Simulation summary

Calculations on ZnPb3Se4 (Pm-3m) with MACE-MPA-0 (machine-learned potential) yield a modulus of rigidity (Hill average) of 21.58 GPa, a Young's modulus (Voigt–Reuss–Hill average) of 56.08 GPa, a maximum zone-centre phonon frequency ω_max of the modelled cell of 107.8 1/cm, a Poisson's ratio from the Hill-averaged bulk and shear moduli of 0.299, an isotropic aggregate V_P of 3.169 km s⁻¹ and a polycrystalline transverse sound velocity of 1.695 km s⁻¹.
With PBEsol, we obtain for substitutional aluminum on the germanium site (next to 1 Ge, 1 Si and 2 Sn) in ordered Sn0.3Ge0.3Si0.4 (Cm) (sublattice concentration 1/9) a density of states within about 0.4 eV of the Fermi energy of 0.113 states/eV per atom.
With OFR2, we obtain for SnGe2 (Cmcm) a density of states within about 0.4 eV of the Fermi energy of 0.187 states/eV per atom.
Calculations on Mg3Zn2Cd4Se9 (Cm) with PET-MAD-S 1.6 (machine-learned potential) yield a V/N of 26.5 Å^3/atom.
Calculations on substitutional sulfur on the antimony site (next to 2 Ga and 2 In) in ordered In0.2Ga0.8P0.4Sb0.6 (Cm) (sublattice concentration 1/9) with LDA (remark: doubtful: it includes the strain energy of another functional's geometry) yield a substitution energy E_sub of -0.62 eV.
Calculations on Cd5HgS3Te2Se (Cm) with PBEsol yield a formation enthalpy of -0.45 eV per atom.
With r2SCAN+D3(BJ)-ATM, we obtain for the (010) surface of Ru3CuAl6 (Amm2) (8.7 Å film) a work function Φ of 4.68 eV.
With TASK, we obtain for monoclinic Gd2O3 (C2/m) a max. atomic spin moment m_s of 6.749 μB.
Calculations on a neutral Sc-on-Ga antisite in Sc3Co2Ga (P4/mmm) (24-atom cell, from the pure elements) with r2SCAN (remark: doubtful) yield a formation energy of 2.18 eV.
With PBEsol, we obtain for substitutional lutetium on the yttrium site (site 2 of 2) in hexagonal YInO3 (P6_3cm) (sublattice concentration 1/6) a substitution energy E_sub of 0.25 eV.
With vdW-DF3-opt1, we obtain for a two-dimensional crystal of ScI3 a conduction band minimum below the vacuum level of 4.24 eV.
Calculations on the (101) surface of Co2PtNi2Al5 (P4/mmm) (11.1 Å film) with PBEsol yield a work function Φ of 4.24 eV.
With LDA, we obtain for Sc substituting for Ca in SrCaGaSi (Amm2) (1 in 7) (remark: doubtful: it includes the strain energy of another functional's geometry) a substitution energy E_sub of 0.33 eV.
Calculations on a neutral B interstitial in PtPd8 (I4/mmm) (27-atom cell, Pd-rich) with MACE-MPA-0 (machine-learned potential) yield a formation energy of -0.92 eV.
Calculations on the Cs2MgCl4 (1 0 0) surface (I4/mmm) (slab thickness = 10.1 Å) with HSE06 yield a calculated E_g (direct) of 5.738 eV.
With SOGGA, we obtain for Ti2V2W3 (R-3m) a density of states within about 0.4 eV of the Fermi energy of 1.324 states/eV per atom.